Simulation summary

Zr3As4 in I-43d, no. 220, -2.4% uniaxial strain along [001] / DFT-PBEsol / density of states N(E) averaged over approximately EF ± 0.4 eV 0.271 states/eV per atom / energy relative to the unstrained structure 6.790 meV/atom / longitudinal stress in uniaxial tension (+) or compression (−) -4.824 GPa
Hf4ZrSe8Te2 in P3m1, no. 156 / SCAN / density of states N(E) averaged over approximately EF ± 0.4 eV 0.181 states/eV per atom